According to hybrid DFT (HSE06), AuAgF6 [P312] has a calculated band gap of 1.28 eV. At the MACE-MPA-0 (machine-learned potential) level, V2Ru [P-3m1] shows an elastic constant C44 of 104.0 GPa, a Poisson's ratio (Hill average) of 0.330, a longitudinal speed of sound in a polycrystal of 6.700 km/s, a transverse speed of sound in a polycrystal of 3.375 km/s and an elastic Debye temperature of 472.6 K. According to hybrid DFT (HSE06), MgY2Ni4Si3 [P-4m2] has a calculated band gap of 0.00 eV. At the DFT (LDA) level, CaSnCl6 [R-3] shows an elastic constant C33 of 54.19 GPa, an elastic constant C44 of 20.89 GPa, a Poisson's ratio (Hill average) of 0.314, a longitudinal speed of sound in a polycrystal of 4.202 km/s, a transverse speed of sound in a polycrystal of 2.187 km/s and an elastic Debye temperature of 252.6 K. According to r2SCAN+D3(BJ), HfSnSe2Te2 [Cm] (on the lattice of HfTiSe2Te2) has a bulk modulus of 46 GPa. According to hybrid DFT (HSE06), Sr6TaO8 [Fm-3m] (-3% biaxial strain in the (001) plane) has a calculated band gap of 0.00 eV. According to MN15, calcium metaniobate [P4/mmm] has a calculated band gap of 4.61 eV. At the SG4 level, Ba3SiSe [Imma] shows a shear modulus (Hill average) of 8.40 GPa, a Young's modulus (Hill average) of 22.75 GPa, a Poisson's ratio (Hill average) of 0.354, a longitudinal speed of sound in a polycrystal of 2.990 km/s and a transverse speed of sound in a polycrystal of 1.423 km/s. According to DFT (r2SCAN), SrCaFeGeO6 [I-4m2] has a calculated band gap of 0.00 eV. According to DFT (PBEsol), Sc4NiIn3 [P4/mmm] (no spin) has a volume of 19.9 Å³/atom. At the hybrid DFT (HSE06) level, Cd7HgSeTe7 [R3m] (remark: doubtful: it includes the strain energy of another functional's geometry) shows a formation energy of -0.56 eV/atom. At the LC-ωPBE level, BiAs7S12 [Pm] (on the lattice of BiAs7Se12) shows a calculated smallest direct gap of 5.728 eV. At the DFT (PBEsol) level, In2TaPO8 [Cmmm] (at 6 GPa) shows a hole mass (harmonic mean over directions) of 2.025 m_e. At the hybrid DFT (HSE06) level, NbSnPtTe6 [R3] (+1% biaxial strain in the (0001) plane) (remark: doubtful) shows a density of states within about 0.2 eV of the Fermi level of 0.368 states/eV per atom. According to DFT (r2SCAN), CaLa2O4 [Fd-3m] has a bulk modulus of 96 GPa. According to rev-vdW-DF2, Co2CrS4 [I-42m] has a volume of 18.2 Å³/atom. According to revTPSS, Na2BaMnP2O8 [P-3m1] has a largest spin moment on one atom of 4.488 μB. According to PET-MAD-S 1.6 (machine-learned potential), PtAu4Zn4 [I4/mmm] has a formation energy of -0.26 eV/atom. At the MACE-MPA-0 (machine-learned potential) level, TiV3Si2C6 [P3m1] shows a volume of 11.5 Å³/atom. According to DFT (r2SCAN), YSc4Ir5 [P4/mmm] has a density of 11.84 g/cm³ and a mean distance to the nearest neighbour of 2.795 Å. According to DFT (PBEsol), W3Mo2Ru3 [Pm] (at 15 GPa) has a density of states within about 0.2 eV of the Fermi level of 0.948 states/eV per atom. According to DFT (PBEsol), MgNi2 [Pnma] (on the lattice of MgPd2) has a density of states within about 0.4 eV of the Fermi level of 1.568 states/eV per atom, a spin polarisation near the Fermi level of -7.66 % and a largest spin moment on one atom of 0.074 μB. At the hybrid DFT (HSE06) level, CaMgZnSi2 [I-4m2] (on the lattice of CaAgZnSi2) shows an elastic constant C33 of 165.8 GPa, an elastic constant C44 of 48.89 GPa, a Poisson's ratio (Hill average) of 0.257, a longitudinal speed of sound in a polycrystal of 6.541 km/s, a transverse speed of sound in a polycrystal of 3.742 km/s and an elastic Debye temperature of 466.7 K. According to PBEsol+DMFT, VPd5 [Cmmm] (-2.4% biaxial strain in the (100) plane, other dimensions held) has a calculated band gap of 0.00 eV.